{"formula": "K2NaInF6", "sg": "I4/m", "case": "on the lattice of Rb2NaInF6", "xc": "HSE06", "lowest optical phonon frequency at Γ (imaginary shown as negative) [cm^-1]": -44.31}
{"formula": "orthorhombic CuLa2PS5", "sg": "Ima2, #46", "xc": "r²SCAN", "lowest optical phonon frequency at Γ (imaginary shown as negative) [cm^-1]": -41.39}
{"formula": "hexagonal AuLuSi", "sg": "P6_3mc, #186", "xc": "PBEsol", "lowest optical phonon frequency at Γ (imaginary shown as negative) [cm^-1]": 78.07}
{"formula": "hexagonal RbS2Tl", "sg": "P-6m2, #187", "xc": "PET-OMat-S (machine-learned potential)", "lowest optical phonon frequency at Γ (imaginary shown as negative) [cm^-1]": 57.13}
{"formula": "hexagonal AgAuRb2S2", "sg": "P-6m2, #187", "xc": "PET-MAD-S 1.6+D3(BJ) (machine-learned potential)", "lowest optical phonon frequency at Γ (imaginary shown as negative) [cm^-1]": 40.98}
{"formula": "CF5NS2", "sg": "P-1", "case": "at 1 GPa", "xc": "MACE-MPA-0+D3(BJ) (machine-learned potential)", "lowest optical phonon frequency at Γ (imaginary shown as negative) [cm^-1]": 57.07}
{"formula": "tetragonal BrCl5Cs2Ge", "sg": "I4mm, #107", "xc": "vdW-DF2", "lowest optical phonon frequency at Γ (imaginary shown as negative) [cm^-1]": 51.14}
{"formula": "cubic Au6InSn", "sg": "Fm-3m, #225", "xc": "PET-OMat-S (machine-learned potential)", "lowest optical phonon frequency at Γ (imaginary shown as negative) [cm^-1]": 23.89}
{"formula": "orthorhombic BaLa2Zn2", "sg": "Cmmm, #65", "case": "constrained to the BaCa2Zn2 lattice", "xc": "HSE12s", "lowest optical phonon frequency at Γ (imaginary shown as negative) [cm^-1]": 32.54}
{"formula": "Mg2SnGeN4", "sg": "Pmn21", "case": "-1.5% uniaxial strain along [100]", "xc": "r²SCAN", "lowest optical phonon frequency at Γ (imaginary shown as negative) [cm^-1]": 104.9, "mean electronic dielectric constant ε_∞": 5.078, "directionally averaged long-wavelength refractive index": 2.253}
{"formula": "tetragonal Al2Mn3Zr", "sg": "P4/mmm, #123", "xc": "PET-OMat-S (machine-learned potential)", "remark": "doubtful: it relaxed to a cell whose proportions differ from the given one's by over 8%", "lowest optical phonon frequency at Γ (imaginary shown as negative) [cm^-1]": 123.4}
{"formula": "rhombohedral BCl2KO3Zn2", "sg": "R32, #155", "case": "-0.75% biaxial strain parallel to (0001)", "xc": "SevenNet-l3i5 (machine-learned potential)", "lowest optical phonon frequency at Γ (imaginary shown as negative) [cm^-1]": 38.55}